| Crystal | Theory | Remark | Hole barrier from HgI2 into SnSe2 [eV] |
|---|---|---|---|
| SnSe2 on HgI2 | r²SCAN+rVV10 with HSE06 band edges | this method failed a lab check: barrier for holes | 0.0313 |